| compound | space group | method | result |
|---|---|---|---|
| monoclinic Hf4Ni2AsP | Pm | r2SCAN | PDOS(EF) of hafnium 5d orbitals per eV per atom of Hf 0.69; PDOS(EF) of nickel 3d orbitals per eV per atom of Ni 0.45; PDOS(EF) of arsenic 4s orbitals per eV per atom of As 0.008; PDOS(EF) of arsenic 4p orbitals per eV per atom of As 0.075; PDOS(EF) of phosphorus 3p orbitals per eV per atom of P 0.065 |
| triclinic C30H40S8 | P-1 | r²SCAN+rVV10 | calculated bandgap 1.77 eV |
| triclinic Bi2O2(SO3) | P1 | r2SCAN | electron effective mass m* 0.82 m_e |
| orthorhombic Cs2Ag2PaTe4 | C222 | r²SCAN+rVV10 shifted to the HSE06 gap | long-wavelength index of refraction 2.31; electronic dielectric constant 5.34; refractive index at a wavelength of 589 nm 2.46; zero-frequency electronic birefringence Δn(0) 0.087; birefringence (λ = 589 nm) 0.116; direct absorption onset at α = 1 μm⁻¹ 3.01 eV |
| monoclinic CsCuFe2I8 | C2/m | r²SCAN+U+rVV10 | modulus of the copper nuclear quadrupole coupling e²Qq/h 7.61 MHz; highest nuclear quadrupole resonance frequency of copper 3.95 MHz; main component Vzz of the EFG tensor at Fe -1.57 ×10²¹ V/m²; EFG asymmetry parameter η at the Fe site 0.91 |
| monoclinic CsTbP4O12 | P2_1 | r²SCAN shifted to the HSE06 gap | long-wavelength index of refraction 1.58; electronic dielectric constant 2.48; refractive index at a wavelength of 589 nm 1.59; zero-frequency electronic birefringence Δn(0) 0.007; birefringence (λ = 589 nm) 0.007; Abbe number 77 |
| Fr3WH7 | Fmm2 | r²SCAN shifted to the HSE06 gap | long-wavelength index of refraction 1.89; electronic dielectric constant 3.56; refractive index at a wavelength of 589 nm 1.95; zero-frequency electronic birefringence Δn(0) 0.016; birefringence (λ = 589 nm) 0.023; direct absorption onset at α = 1 μm⁻¹ 2.67 eV |
| orthorhombic Ti2Ru3Si | Cmmm | r2SCAN | perceptual lightness L* 80; a* value -1; colour coordinate b* -1; CIELAB chroma C* 2 |